Computed values

According to r²SCAN on r²SCAN+rVV10 geometries, intact adsorbed HCHO on OH-terminated amorphous HfO$_{2}$ (6.7 OH nm⁻²) (surface concentration Γ = 0.84 nm⁻²) (remark: one small patch, and a learned potential made the glass; at best metastable, as a reacted form is lower; a bond of the surface opens) has an adsorption-induced vacuum level shift ΔE$_{vac}$ (relative to the surface without adsorbate) of -0.39 eV. At the r²SCAN on r²SCAN+rVV10 geometries level, reacted ClF3 (split into ClF (with no bond to the surface), CH3F (with CH3 from the slab, with no bond to the surface) and F (on Si)) on Si(111) with CH$_{3}$ chemisorbed on all top-layer Si atoms, one per atom (surface concentration Γ = 0.87 nm⁻²) (remark: other products may be lower) shows an adsorption-induced vacuum level shift ΔE$_{vac}$ (relative to the surface without adsorbate) of 0.62 eV. At the r²SCAN on r²SCAN+rVV10 geometries level, intact adsorbed NF3 on clean β-Si$_{3}$N$_{4}$(0001) surface (surface concentration Γ = 0.67 nm⁻²) (remark: the surface is metastable, as it has a lower form; at best metastable, as a reacted form is lower) shows an adsorption-induced vacuum level shift ΔE$_{vac}$ (relative to the surface without adsorbate) of -0.38 eV.